First-principles data

With r²SCAN, we obtain for Cd1 Cu2 Pb1 S2 Se2 (space group C2) (lattice parameters set to Cu₂CdGeS₂Se₂ values) (remark: without LO-TO splitting) a top optical phonon of 335 cm-1.

Calculations on As2 Cu1 Ga3 Te2 (space group P-4m2) with r²SCAN (remark: without LO-TO splitting) yield a top optical phonon of 258 cm-1.

Calculations on Mn6InGaC2 (space group Fm-3m) (+1% uniaxial strain along [001]) with r²SCAN (remark: without LO-TO splitting) yield a top optical phonon of 633 cm-1.

Calculations on Br1 Rb1 S3 (space group R3m) with PBEsol (remark: without LO-TO splitting) yield a top optical phonon of 516 cm-1.